DFT results

| Crystal | System | Theory | Remark | Result |
|---|---|---|---|---|
| (100)-oriented β-ZrF4 surface | ligand transfer F* + Si(CH3)4 → CH3* + SiF(CH3)3, which hands CH3 to a top Zr atom (originally bonded to 6 F), 1.54 nm² cell | r2SCAN+rVV10 | - | Bader charge on the reacting Zr atom in the transition state 2.80 e; Bader charge on the reacting F atom in the transition state -0.79 e; Bader charge on the reacting Si atom in the transition state 2.85 e; Bader charge on the reacting C atom in the transition state -0.54 e |
| α-cristobalite SiO2(101) surface with a single-silanol density of 4.9 nm⁻² | reaction Hf-O-H* + Zr(NMe2)4 → Hf-O-Zr(NMe2)3* + HNMe2 (next cycle's ligand exchange; following O-H* + HfCl4 → O-HfCl3* + HCl and then O-HfCl3* + H2O → O-HfCl2(OH)* + HCl and then O-HfCl2(OH)* + H2O → O-HfCl(OH)2* + HCl and then O-HfCl(OH)2* + H2O → O-Hf(OH)3* + HCl; the grafted Hf is bonded to one O and one OH of the surface), 1.63 nm² cell | r2SCAN+rVV10 | - | Bader charge on the reacting Zr atom in the transition state 2.45 e; Bader charge on the reacting N atom in the transition state -1.24 e |
| hydroxylated monoclinic ZrO2(-111) with 4.5 bridging OH nm⁻² | reaction HfCp2Cl2 → Hf(C5H5)2Cl* + Cl* (HfCp2Cl2 = dichlorobis(cyclopentadienyl)hafnium), 1.33 nm² cell | r2SCAN+rVV10 | - | Bader charge on the reacting Zr atom in the transition state 2.66 e; Bader charge on the reacting O atom in the transition state -1.31 e; Bader charge on the reacting Hf atom in the transition state 2.33 e; Bader charge on the reacting Cl atom in the transition state -0.75 e |
| pristine TiN(100) | reaction ZrCl4 → ZrCl3* + Cl* at a full inhibitor layer of butanethiol (bound by BuSH → C4H9S* + ½ H2; 5.6 per nm²), less one molecule per cell,, 1.78 nm² cell | r2SCAN+rVV10 | an unconfirmed saddle; the inhibitors move aside, over an unknown barrier; the reference layer relaxed to a lower form | Bader charge on the reacting Zr atom in the transition state 2.17 e; Bader charge on the reacting Cl atom in the transition state -0.64 e |